Computed values

MoO3 (Pna21), electrons
functional: HSE06 + spin-orbit coupling
maximum power factor divided by relaxation time at 300 K: 20 ×10¹⁰ W/(m K² s)
maximum power factor divided by relaxation time at 600 K: 47 ×10¹⁰ W/(m K² s)
maximum power factor divided by relaxation time at 900 K: 71 ×10¹⁰ W/(m K² s)

YAgTeSe (P21)
functional: r2SCAN and r2SCAN+rVV10
largest component of the Pockels tensor: 2.56 pm/V
largest EO figure of merit n³r: 71.6 pm/V
maximum electro-optic figure of merit n³r/ε (ε along the field): 3.96 pm/V